* CdGeO₈Sn₂Zn₂ (C2/m): SevenNet-0 (machine-learned potential) (remark: doubtful: the cell and its end members may not have kept one structure) CdZnSnO₄–GeZnSnO₄ mixing energy (Imma endmembers as reference) -7.601 meV per atom